Within G0W0 from HSE06, Li4CoTeO6 (space group C2, monoclinic) is found to have a minimum direct quasiparticle gap within a single spin channel (G_0W_0, HSE06 starting point) of 4.83 eV, a CBM spin splitting ΔE_CBM (G₀W₀/HSE06) of 0.06 eV, an E_g (G0W0/HSE06) of 4.74 eV and an exchange splitting of the valence band maximum from G0W0 on top of HSE06 of 0.64 eV. Mn2FeWO6 (space group P1) was studied in G0W0 from HSE06, where its minimum direct quasiparticle gap within a single spin channel (G_0W_0, HSE06 starting point) equals 2.17 eV, its CBM spin splitting ΔE_CBM (G₀W₀/HSE06) equals 0.05 eV, its E_g (G0W0/HSE06) equals 2.05 eV and its exchange splitting of the valence band maximum from G0W0 on top of HSE06 equals 1.43 eV. Within G0W0 from HSE06, perovskite RbMnF3 is found to have a minimum direct quasiparticle gap within a single spin channel (G_0W_0, HSE06 starting point) of 7.87 eV, a CBM spin splitting ΔE_CBM (G₀W₀/HSE06) of 0.00 eV, an E_g (G0W0/HSE06) of 7.83 eV and an exchange splitting of the valence band maximum from G0W0 on top of HSE06 of 0.00 eV. Within G0W0 from HSE06, NbVF6 (space group P-1) is found to have a minimum direct quasiparticle gap within a single spin channel (G_0W_0, HSE06 starting point) of 2.99 eV, a CBM spin splitting ΔE_CBM (G₀W₀/HSE06) of 0.41 eV, an E_g (G0W0/HSE06) of 2.93 eV and an exchange splitting of the valence band maximum from G0W0 on top of HSE06 of 7.25 eV.